Simulation summary

According to DFT-r2SCAN, the complex formed by a carbon atom occupying an oxygen lattice site and a carbon atom occupying an aluminum lattice site in alpha-Al₂O₃ (charge state -1) (remark: such values missed their lab check, which had only other elements) has an Al 2p EB(defective) − EB(pristine) in the initial-state picture for an atom 2.3 Å from the defect centre of -0.95 eV, an Al 2p EB(defective) − EB(pristine) in the initial-state picture for an atom 2.4 Å from the defect centre of -0.87 eV, an Al 2p EB(defective) − EB(pristine) in the initial-state picture for an atom 2.5 Å from the defect centre of -0.56 eV and an Al 2p EB(defective) − EB(pristine) in the initial-state picture for an atom 3.4 Å from the defect centre of -1.17 eV.
According to DFT-r2SCAN, the complex formed by a nitrogen self-interstitial and a nitrogen self-interstitial in wurtzite AlN (charge state -2) (remark: such values missed their lab check, which had only other elements) has an Al 2p EB(defective) − EB(pristine) in the initial-state picture for an atom 1.4 Å from the defect centre of -1.69 eV, an Al 2p EB(defective) − EB(pristine) in the initial-state picture for an atom 1.9 Å from the defect centre of -1.77 eV, an Al 2p EB(defective) − EB(pristine) in the initial-state picture for an atom 2.6 Å from the defect centre of -1.10 eV, an Al 2p EB(defective) − EB(pristine) in the initial-state picture for an atom 2.7 Å from the defect centre of -1.10 eV, a ΔEB(Al 2p) relative to the perfect crystal (initial state, mean of 2 atoms 2.9 Å from the defect centre) of -0.90 eV and an Al 2p EB(defective) − EB(pristine) in the initial-state picture for an atom 3.2 Å from the defect centre of -1.03 eV.